compound & space group & case & method & remark & result & experimental value \\
\hline
CaSr2Te3 & P-3m1, trigonal & - & MS2 & - & calculated smallest direct gap 2.859 eV & - \\
Ag4Al3 & Immm & - & HISS & - & volume 16.6 Å³ per atom & - \\
Ni4Pt2Mn2Fe & Immm, orthorhombic & - & LDA (VWN) & not the ground state & net moment 1.02 μB per atom & - \\
InCl2Br & C2/m, monoclinic & under +4.5% shear between [010] and [001] & HSE06+D3 & - & lowest optical phonon at the zone centre (negative if imaginary) 54.85 cm⁻¹ & - \\
AlGaSb2O8 & P2 & -0.5% biaxial strain in the (001) plane & DFT (r2SCAN) & - & lowest optical phonon at the zone centre (negative if imaginary) 177.3 cm⁻¹; mean electronic relative permittivity 3.942; long-wavelength refractive index (mean over directions) 1.985 & - \\
Zn3Se2Te & Imm2, orthorhombic & - & PET-MAD-S 1.6 (machine-learned potential) & - & energy of formation -0.77 eV per atom & - \\
MnGa2Se4 & I-42m & - & DFT-PBEsol & - & lattice constant a 5.425 Å; lattice constant c 11.36 Å; density 5.071 g/cm³; mean distance to the nearest neighbour 2.437 Å & - \\
CrB-type VB & Cmcm, orthorhombic & uniaxial ε_[010] = -2.4%, ε⊥ = 0 & DFT-PBEsol & without LO-TO splitting & top optical phonon 807 cm⁻¹ & - \\
Zn2Ba3Sb4 & C2/m, monoclinic & - & DFT-PBEsol & - & bulk modulus 36 GPa & - \\
Mo2CGe & R3m, rhombohedral & in the unit cell of V2CGe & DFT (r2SCAN) & - & calculated band gap 0.00 eV & - \\
GaAl3P3As & P3m1 & - & DFT (r2SCAN) & - & lattice constant a 3.895 Å; lattice constant c 12.82 Å; density 3.140 g/cm³; mean distance to the nearest neighbour 2.383 Å & - \\
Mg2NiAu4 & I4/mmm & - & DFT-PBEsol & without LO-TO splitting & top optical phonon 297 cm⁻¹ & - \\
Mg2GeO4 & Imma & +2% uniaxial strain along [001], other dimensions held & hybrid DFT (HSE06) & - & lowest optical phonon at the zone centre (negative if imaginary) 157.7 cm⁻¹ & - \\
Ba4Y3BiO10 & P1 & - & DFT-PBEsol & - & lowest optical phonon at the zone centre (negative if imaginary) 35.03 cm⁻¹; mean electronic relative permittivity 3.990; long-wavelength refractive index (mean over directions) 1.998 & - \\
ZnYPS & R-3m, rhombohedral & - & rVV10 & without LO-TO splitting & top optical phonon 290 cm⁻¹ & - \\
beta-MoGe2 & - & uniaxial ε_[100] = -3.6%, ε⊥ = 0 & hybrid DFT (HSE06) & - & density of states within about 0.2 eV of the Fermi level 0.090 states/eV per atom; energy relative to the unstrained cell 23.67 meV/atom; uniaxial stress, positive in tension -14.71 GPa & - \\
ordered BiSeI0.5Br0.5 & Pm, monoclinic & - & rVV10 & - & volume 34.3 Å³ per atom & - \\
LaLi2NaP2 & P-3m1, trigonal & - & hybrid DFT (HSE06) & - & calculated band gap 1.22 eV & - \\
TiPdAl & P63/mmc & +2% biaxial strain in the (0001) plane, other dimensions held & DFT-PBEsol & - & density of states within about 0.2 eV of the Fermi level 0.704 states/eV per atom; energy relative to the unstrained cell 13.48 meV/atom; mean in-plane stress, positive in tension 6.902 GPa & - \\
AlWTaTi & F-43m, cubic & - & PBEsol+DMFT & - & calculated band gap 0.00 eV & - \\
IrTaSi & F-43m, cubic & -4.5% [111] uniaxial strain & hybrid DFT (HSE06) & - & calculated smallest direct gap 1.996 eV; energy relative to the unstrained cell 36.87 meV/atom; uniaxial stress, positive in tension -15.22 GPa & - \\
NiZr2Ge & P2_1/m, monoclinic & - & SevenNet-0 (machine-learned potential) & doubtful: it relaxed to a cell whose proportions differ from the given one's by over 8% & energy of formation -0.70 eV per atom & - \\
RhRu5MoW & Amm2, orthorhombic & - & DFT (r2SCAN) & - & resistivity at 300 K 17.2 μΩ cm & - \\
Si2Ge3C & Imm2, orthorhombic & under +2.25% shear between [010] and [100] & GFN1-xTB (tight binding) & without LO-TO splitting & top optical phonon 498 cm⁻¹ & - \\
ordered Ga0.8Al0.2P0.8Sb0.2 & Imm2, orthorhombic & -3% (001) biaxial strain & DFT (r2SCAN) & without LO-TO splitting & top optical phonon 461 cm⁻¹ & - \\
Ca2Au2AsBi & P3m1, trigonal & - & PBEsol+D3 & - & volume 22.6 Å³ per atom & - \\
Mg3ZnSTe3 & R3m & - & B3LYP & - & calculated band gap 2.80 eV & - \\
chalcopyrite AlCuS2 & - & -3% (110) biaxial strain & DFT-PBEsol & - & calculated smallest direct gap 1.570 eV & unstrained AlCuS2 (chalcopyrite, I-42d): band gap 3.5 eV \\
NaCaLaF6 & P3 & - & PET-MAD-S 1.6 (machine-learned potential) & - & energy of formation -4.10 eV per atom & - \\
Zn2IrSr & R3m, rhombohedral & - & HSE12s & - & volume 22.6 Å³ per atom & - \\
BeNaSb & P6_3/mmc, hexagonal & - & DFT (r2SCAN) & - & highest zone-centre vibration of the computed cell 529.4 cm⁻¹ & - \\
Sr5AsP7 & Cm & - & DFT-PBEsol & - & transverse speed of sound in a polycrystal 2.962 km/s; elastic Debye temperature 332.4 K & - \\